Calculated properties

formula; symmetry; system; method; remark; result; expt.
AsGa₄N₃; Pm, monoclinic; neutral N-site vacancy (VN) (site 4 of 6), 32-atom cell; r²SCAN; -; density of electronic states g(E) within roughly 0.4 eV on either side of the Fermi level 0.108 states/eV per atom; -
Al₃Cu₂Ir₂Ru₃; P-1, triclinic; neutral Ir-site vacancy (VIr), 30-atom cell, from the pure elements; r2SCAN+SOC; doubtful: it includes the strain energy of another functional's geometry; defect formation energy 1.51 eV; -
ordered CdS₀.₇₅Te₀.₂₅; Pm, monoclinic; neutral Cd-site vacancy (VCd) (site 2 of 4), 32-atom cell; r2SCAN+rVV10; -; "calculated widest gap in the density of states around E_F 1.277 eV; calculated gap between the highest occupied and lowest unoccupied levels 0.000 eV"; -
(100)-oriented Pt₄Si surface; P4/nmm, tetragonal; 7.9 Å film; HSEsol; doubtful; density of electronic states g(E) within roughly 0.2 eV on either side of the Fermi level 0.385 states/eV per atom; -
Co₂MoNi; I4/mmm, tetragonal; neutral Mo-on-Ni antisite (MoNi), 32-atom cell, from the pure elements; MS1; doubtful: it includes the strain energy of another functional's geometry; defect formation energy 0.61 eV; -
ordered Ta₀.₅Nb₀.₅As₀.₁₂₅P₀.₈₇₅; Cm, monoclinic; neutral Nb-site vacancy (VNb) (site 4 of 4), 32-atom cell; HSE06; -; density of electronic states g(E) within roughly 0.4 eV on either side of the Fermi level 0.276 states/eV per atom; -
Mn4Co3Ni; I4/mmm; (100) surface, 4.0 Å film; r2SCAN+rVV10; -; net spin moment 2.71 μ_B/atom; -
Ga₂Ir₃La₃; P2₁/m, monoclinic; neutral La-site vacancy (VLa) (8-fold site), 32-atom cell; PBEsol; -; density of electronic states g(E) within roughly 0.4 eV on either side of the Fermi level 0.640 states/eV per atom; -
(110)-oriented BiScSe surface; P4/nmm, tetragonal; 8.1 Å film; r2SCAN+SOC; -; vacuum work function 3.75 eV; -
CaFeRuSi₂; I-4m2, tetragonal; Ni-for-Fe substitution (NiFe), 1 in 5; HSEsol; -; "density of electronic states g(E) within roughly 0.4 eV on either side of the Fermi level 0.269 states/eV per atom; degree of spin polarisation around E_F 7.21 %; cell spin magnetic moment 9.785 Bohr magnetons; maximum spin magnetic moment on a single atom 2.864 Bohr magnetons"; -
ZnInSiN3; Cc; -; PBEsol+D3; doubtful: it includes the strain energy of another functional's geometry; heat of formation -0.63 eV per atom; -
ordered SrMg₂Sn₁.₅Ge₀.₅; C222, orthorhombic; As-for-Sn substitution (AsSn) (4-fold site), 1 in 9; r²SCAN; -; density of electronic states g(E) within roughly 0.4 eV on either side of the Fermi level 0.248 states/eV per atom; -
ordered Ga₁.₅Al₁.₅N₂As; P3m1, trigonal; neutral Ga-site vacancy (VGa) (next to 4 N), 36-atom cell; r2SCAN+SOC; -; density of electronic states g(E) within roughly 0.4 eV on either side of the Fermi level 0.095 states/eV per atom; -
C38-type AlGeMn; -; -; r²SCAN; -; net spin moment 0.74 μ_B/atom; saturation moment per atom 0.567 μB (Cu2Sb type)
(100)-oriented Al₈In surface; I4/mmm, tetragonal; 13.2 Å film; HSE06; -; calculated bandgap energy 0.00 eV; -
S₃Sn₂; -; P-for-S substitution (PS) (2-fold site) in a sheet, 1 in 18; r2SCAN+D3(BJ); -; vacuum work function 5.31 eV; -